DFT-r2SCAN predicts that chalcopyrite copper aluminium disulphide has a static permittivity of 7.9. Experimentally, it has a static permittivity of 7.
DFT-r2SCAN gives orthorhombic NaNdTi$_{2}$O$_{6}$ (Pmc2$_{1}$) a static permittivity of 75.4. Experiment gives Nd0.5Na0.5TiO3 (alloy, Pnma) a static permittivity of 98 (ceramic, microwave frequency).
r²SCAN+D4 predicts that CuC4N3 (Pmn21) has a static permittivity of 4.4.
DFT-r2SCAN gives monoclinic hafnium carbodiimide (C2/c) a static permittivity of 11.2.